Calculated properties

Within transition-state theory on optB88-vdW//r2SCAN+rVV10, the reaction O-H* + Ru(EtCp)2 → O-Ru(EtCp)* + EtCpH (Ru(EtCp)2 = bis(ethylcyclopentadienyl)ruthenium) at a full inhibitor layer of butyltrihydroxysilane (bound by Si(nBu)(OH)3 → SiC4H11O3* + H*; 2.8 per nm²) on methylated a-SiO2 slab modeling SiOCH, bearing 2.8 Si-CH3 groups and 1.4 OH groups per nm² (surface cell area 1.45 nm², p = 10 Pa) (remark: not checked against measurements; a higher saddle may lie on the way; a lower path may exist; one patch of a glass that a learned potential made; the slab may have a lower form; with estimated vibrations) is found to have a log10 of the net rate per site in s⁻¹, ignoring competing reactions (150 °C) of -36.9, a log10 of the net rate per site in s⁻¹, ignoring competing reactions (250 °C) of -30.1 and a log10 of the net rate per site in s⁻¹, ignoring competing reactions (350 °C) of -25.4.